DFT results

Task: estimate the r²SCAN ΔSCF result for an In atom (with a share of the trapped electrons; neighbours O at 2.15, 2.22, 2.32 and 2.33 Å; nearest metal In at 2.92 Å; 2.92 Å from the defect) at interstitial H (charge -1; as a hydroxyl; nearest metals In at 2.5 Å, In at 2.7 Å, Zn at 2.7 Å, In at 2.7 Å and In at 2.9 Å) in amorphous InGaZnO4 of low density (5.53 g/cm³) (remark: not checked against measurements; a learned potential made the glass; metals trap two of the electrons, and in HSE06 such forms are almost never as stable as charge +1; includes a lasting rearrangement of the glass; without the cell's charged background, about 0.2 eV higher per unit of positive charge).
Answer: In 3d core-level binding energy shift relative to the In average in the defect-free film -0.20 eV